Simulation summary

TaMg2N3 [No. 9] / r2SCAN meta-GGA / mean atomic volume: 10.4 Å³/atom
NiPO4 [No. 15] / r2SCAN meta-GGA (remark: the magnetic order is undecided) / maximum on-site magnetic moment: 0.97 μ_B / magnetisation μ_0M: 0.20 T / magnitude of the spin polarization at the Fermi level: 20 % / energy gain of the FM state over the most stable alternative spin configuration: 3.3 meV per magnetic atom
SnZnNa2S4 [No. 82] / r2SCAN+rVV10 / net magnetic moment μ: 0.00 μ_B/atom
Pa2O4S [No. 166] / r2SCAN meta-GGA / mean atomic volume: 15.4 Å³/atom
BeCaC [No. 194] / r2SCAN meta-GGA / ΔE_f: 0.00 eV atom⁻¹
Sr2BaF6 [No. 164] / HSE06 hybrid DFT / theoretical E_g (direct): 8.87 eV / D_calc: 4.49 g/cc / formation energy ΔE_cp relative to the most competing phases: 14 meV atom⁻¹
AuBa2N [No. 166] / r2SCAN+rVV10 / ΔE_f: -0.69 eV atom⁻¹
ordered LiBa0.5Ca0.5I3 [No. 38] / r2SCAN meta-GGA / D_calc: 4.54 g/cc / cohesive energy per atom: 3.18 eV atom⁻¹
Mn2CaAs2 [No. 164] / r2SCAN meta-GGA / ΔE_f: -0.92 eV atom⁻¹
Mn3Ca7F20 [No. 166] / r2SCAN+U / maximum on-site magnetic moment: 4.32 μ_B / magnetisation μ_0M: 0.00 T / energy gain of the FM state over the most stable alternative spin configuration: -4 meV per magnetic atom
ordered Cs0.5K0.5ClO4 [No. 166] / HSE06 hybrid DFT / mean atomic volume: 18.2 Å³/atom
Cs2O [No. 227] / r2SCAN+rVV10 / D_calc: 4.85 g/cc / formation energy ΔE_cp relative to the most competing phases: -150 meV atom⁻¹ / cohesive energy per atom: 2.66 eV atom⁻¹ [expt.: Cs2O (R-3m): density = 4.68 g/cm³, cohesive energy = 2.5 eV per atom]
Mn6Pd6Ge5 [P-62m] / DFT (PBE) / D_calc: 8.56 g/cc / formation energy ΔE_cp relative to the most competing phases: 79 meV atom⁻¹ / cohesive energy per atom: 4.03 eV atom⁻¹ / DOS at E_F: 0.46 per eV per atom
Tl8Rb2S5 [No. 12] / r2SCAN+rVV10 / net magnetic moment μ: 0.00 μ_B/atom
Sn2Ru3Fe [No. 164] / DFT (PBE) / maximum on-site magnetic moment: 3.19 μ_B / magnetisation μ_0M: 0.00 T / magnitude of the spin polarization at the Fermi level: 0.0 % / energy gain of the FM state over the most stable alternative spin configuration: -22 meV per magnetic atom
MnP2O6 [No. 15] / r2SCAN+U / maximum on-site magnetic moment: 4.21 μ_B / magnetisation μ_0M: 0.00 T / energy gain of the FM state over the most stable alternative spin configuration: -2 meV per magnetic atom